First-principles data

With HISS, we obtain for the (11-20) surface of Nb4NiInC2 in P-6m2 (7.8 Å film) a calculated VBM–CBM gap of 0.00 eV.